Computed values

According to vdW-DF, CrB-type ScSi (Cmcm) (P = 2 GPa) has an average volume per atom of 18.4 Å3/atom.